Relaxed structures from a DFT study of the reaction RhCl2* → RhCl* + Cl* on Al/Rh-terminated RhAl(110) precovered with 4.9 I per nm²

They can include metastable forms and reference structures, such as a clean host or a free molecule. Learned potentials proposed many of the starting structures, and made any amorphous part.

A slab (Al32I5Rh32), relaxed in rev-vdW-DF2 with the first 32 atoms held:
69
Lattice="10.3569 0 0 -3.4523 9.7646 0 0 0 22.5" pbc="T T F"
Rh 0.863 1.221 6
Al 3.452 1.221 6
Rh 6.042 1.221 6
Al 8.631 1.221 6
Al 0 3.662 6
Rh 2.589 3.662 6
Al 5.178 3.662 6
Rh 7.768 3.662 6
Rh -0.863 6.103 6
Al 1.726 6.103 6
Rh 4.315 6.103 6
Al 6.905 6.103 6
Al -1.726 8.544 6
Rh 0.863 8.544 6
Al 3.452 8.544 6
Rh 6.042 8.544 6
Al 0 0 8.114
Rh 2.589 0 8.114
Al 5.178 0 8.114
Rh 7.768 0 8.114
Rh -0.863 2.441 8.114
Al 1.726 2.441 8.114
Rh 4.315 2.441 8.114
Al 6.905 2.441 8.114
Al -1.726 4.882 8.114
Rh 0.863 4.882 8.114
Al 3.452 4.882 8.114
Rh 6.042 4.882 8.114
Rh -2.589 7.324 8.114
Al 0 7.324 8.114
Rh 2.589 7.324 8.114
Al 5.179 7.324 8.114
Rh 0.864 1.226 10.207
Rh 6.036 1.219 10.21
Al 8.627 1.22 10.249
Al 0.002 3.666 10.239
Rh 2.586 3.659 10.203
Al 5.178 3.659 10.23
Rh 7.767 3.662 10.191
Rh -0.872 6.11 10.19
Al 1.73 6.104 10.231
Rh 4.319 6.1 10.194
Rh 0.865 8.548 10.199
Al 3.439 8.538 10.24
Rh 6.034 8.55 10.19
Al -1.731 8.55 10.23
Al 3.448 1.224 10.269
Al 6.903 6.111 10.265
Rh 0.819 4.938 12.248
Rh 4.311 2.504 12.283
Rh 9.433 2.512 12.267
Rh 5.988 4.878 12.283
Rh 2.565 7.317 12.257
Rh -2.608 7.402 12.293
Rh -0.917 9.748 12.272
Rh 4.315 9.699 12.271
Al 5.113 0.042 12.435
Al 10.304 0.056 12.39
Al 6.931 2.414 12.377
Al 3.43 4.887 12.376
Al 8.586 4.927 12.372
Al 0.007 7.323 12.359
Al 5.201 7.3 12.385
Al 1.738 2.426 12.452
I 5.497 3.47 14.644
I 1.991 5.657 14.678
I -1.359 8.284 14.659
I -0.02 2.049 14.807
I 3.236 9.459 14.78
